formula; space group; method; result
LiHgSnI3; P21/m; r²SCAN+rVV10; "mean Bader basin volume V_Bader of Li 4.2 Å³; mean Bader basin volume V_Bader of Hg 40.4 Å³; mean Bader basin volume V_Bader of Sn 25.1 Å³; mean Bader basin volume V_Bader of I 47.9 Å³"
Fe6CrGe; #123; r2SCAN; "mean Bader basin volume V_Bader of Cr 10.9 Å³; mean Bader basin volume V_Bader of Fe 11.7 Å³; mean Bader basin volume V_Bader of Ge 14.5 Å³"